1. P-for-Si substitution at the fluorite CoSi2 Σ3 (112)[1-10] STGB, on a Si site at a distance of 1.4 Å from the grain boundary plane, 1 solute atom per 1.04 nm² of boundary: r2SCAN meta-GGA (remark: not checked against measurements) solute segregation energy, referenced to a substitutional site in bulk CoSi2 (negative values favour segregation) 0.01 eV
2. Al substituting for Co at the coincidence interface of Si-terminated CoSi2(111) with Ta-terminated WC-type TaN(0001), interfacial solute density of one atom per 0.86 nm², 7:12 surface cells in coincidence at 10.9°, TaN side strained by -2.2% and -2.2%: r2SCAN meta-GGA (remark: not checked against measurements; an idealized interface, with no sites tried inside the TaN) impurity segregation energy at the most favourable site with respect to a substitutional lattice site in bulk CoSi2 (negative = exothermic) -1.02 eV
3. substitutional Ti on the Si site at the Si-terminated CoSi2(111)/β-Si3N4(0001) coincidence interface, interfacial solute density of one atom per 0.49 nm², 4:1 surface cells in coincidence at 0°, Si3N4 side strained by -1.2% and -1.2%: RPBE (remark: not checked against measurements; an idealized interface, with no sites tried inside the Si3N4) impurity segregation energy at the most favourable site with respect to a substitutional lattice site in bulk CoSi2 (negative = exothermic) -0.20 eV